First-principles data

scalar-relativistic r2SCAN gives a pair of neutral K and As atoms in vacuum (lowest electronic state found, spin-unrestricted) a difference between the numbers of majority- and minority-spin electrons at 1.1 Å of 0.00, a difference between the numbers of majority- and minority-spin electrons at 1.2 Å of 0.00, a difference between the numbers of majority- and minority-spin electrons at 1.3 Å of 0.00, a difference between the numbers of majority- and minority-spin electrons at 1.4 Å of 0.00, a difference between the numbers of majority- and minority-spin electrons at 1.5 Å of 0.00 and a difference between the numbers of majority- and minority-spin electrons at 1.6 Å of 0.00.
r2SCAN+rVV10 gives SiCl₄/monolayer MoSe₂, freestanding (coverage 0.66 per nm², intact) a shortest nonbonded distance from Cl of the adsorbed species to Se of the substrate surface of 3.83 Å and a largest adsorption-induced change in Si-Cl bond length of 0.002 Å.
transition-state theory on r2SCAN+rVV10 predicts that the reaction ZrCl4 → ZrCl3* + Cl* on amorphous HfO₂ with 6.7 OH/nm² (1.19 nm² cell, gas at 10 Pa) (remark: this method missed its lab check on sticking probabilities; includes a surface proton's move; one patch of a glass that a learned potential made) has a log₁₀ of the Arrhenius prefactor for the surface reaction starting from the adsorbed state, in s⁻¹, at 250 °C of 13.4 and a log10(k/s⁻¹) from the adsorbed state at 250 °C of 4.6.
r2SCAN+rVV10 predicts that a C atom (in a molecule with no bond to the surface; bonded to H and 2 C; one of 4 alike) of intact adsorbed benzotriazole on hydroxylated α-cristobalite SiO₂(101) (single silanols, 4.9 OH/nm²) (coverage 0.61 per nm²) has a length of the C–H bond of 1.08 Å, a smallest bond length d(C–C) of 1.38 Å, a longest C-C bond distance of 1.41 Å and a vertical distance above the highest heavy atom of the adsorbate-free surface of 2.7 Å.
HSE06 ΔSCF on r2SCAN geometries gives a Zn atom (neighbours O at 1.91, 1.98, 1.98 and 2.34 Å; nearest metal Zn at 3.05 Å) in amorphous In-Ga-Zn oxide (In:Ga:Zn = 5:1:6) (defect-free, quenched sample 2) (remark: not checked against measurements; a learned potential made the glass) a Zn 2p core-level shift (CLS) from the mean Zn binding energy in the pristine film of 0.38 eV.
HSE06 gives interstitial-type H defect near the interface of a monoclinic HfO₂(001) layer on non-crystalline SiO₂ (1.6 Å into the amorphous SiO2 from interface 1, bonded to 1 O at charge +1, bonded to 1 Si at charge -1) (remark: one site in one model; the H stays a proton, with its electrons on the stack's own atoms; this method missed its lab check) an a_iso (29Si, atom with the most spin, q = 0) of -1037.2 MHz.
DD-r2SCAN gives In on Zr's site in monoclinic ZrO2 (P21/c) (net spin 2 μB at charge +1 and 1 μB at charge 0) (remark: the same atoms are lower as another defect; the host itself traps this carrier about as well) a (+/0) CTL above the VBM of 0.86 eV and a (+/0) CTL below the CBM of 5.15 eV.
scalar-relativistic r2SCAN gives a pair of neutral O and Co atoms in vacuum (lowest electronic state found, relative to the separate atoms) (remark: not checked against measurements) a pair potential V(r) at r = 0.125 Å of 10450.5 eV, a pair potential V(r) at r = 0.15 Å of 7559.8 eV, a pair potential V(r) at r = 0.2 Å of 4286.3 eV, a pair potential V(r) at r = 0.25 Å of 2648.3 eV, a pair potential V(r) at r = 0.3 Å of 1757.2 eV and a pair potential V(r) at r = 0.35 Å of 1225.1 eV.